DFT results

minium (Pb$_3$O$_4$), Nb substituting for Pb (6-fold site), substituted fraction x = 1/12; DFT-PBEsol (remark: doubtful: the cell isn't fully relaxed); theoretical widest gap near the Fermi level 0.381 eV; theoretical gap between filled and empty levels 0.000 eV [experiment: undoped Pb3O4 (P42/mbc): band gap 2.1 eV (diffuse reflectance spectroscopy)]
MgSnO$_2$ (Ama2); DFT-HSE06; lattice constant a 8.141 Å; lattice constant b 7.315 Å; lattice constant c 9.339 Å; density 4.180 g/cm³; mean distance to the nearest neighbour 2.016 Å; shortest distance between two atoms 1.974 Å